We ran r2SCAN+rVV10//rev-vdW-DF2 on the reaction Ir(EtCp)(cod)* + O* → Ir(cyclo[CCH2CH2CHCHCH2CH2CH])(EtCp)* + OH* on Ir(211) precovered with 7.7 O per nm² (1.82 nm² cell, cod: 1,5-cyclooctadiene) (remark: the same calculation in rev-vdW-DF2 missed its lab check on clean surfaces' barriers) and found that its activation barrier from the separately adsorbed reactants is 1.47 eV.